At the HSE06 level, the (La_Hf–W_Hf) defect complex in monoclinic HfO2 (charge 0, spin 1/2, about C1 symmetry, nucleus: Hf with 7 O at 2.04 to 2.39 Å, 3.47 Å from the atom with the most spin) (remark: hardly checked against measurements for such a metal; the isotropic part lacks core polarization) shows an isotropic ¹⁷⁷Hf hyperfine coupling a of 7.07 MHz and an axial ¹⁷⁷Hf hyperfine coupling b (A∥ = a + 2b) of 0.65 MHz.